{"formula": "WC-type TaN", "case": "r2SCAN-relaxed structure", "xc": "r2SCAN with spin–orbit coupling", "remark": "its Fermi surface is small, so slight doping could change this greatly", "ρλ along the a axis at constant λ [×10⁻¹⁶ Ω m²]": 620, "(ρ₀λ)_c, constant mean free path [×10⁻¹⁶ Ω m²]": 820, "resistivity-mean free path product ρλ in the constant-λ approximation (from the orientationally averaged conductivity) [×10⁻¹⁶ Ω m²]": 675}
{"formula": "Y3Pd2", "sg": "R-3, no. 148", "case": "r2SCAN-relaxed structure", "xc": "HSE06", "remark": "a lower, magnetic state may exist", "ρλ along the a axis at constant λ [×10⁻¹⁶ Ω m²]": 32.4, "(ρ₀λ)_c, constant mean free path [×10⁻¹⁶ Ω m²]": 23.3, "resistivity-mean free path product ρλ in the constant-λ approximation (from the orientationally averaged conductivity) [×10⁻¹⁶ Ω m²]": 28.7}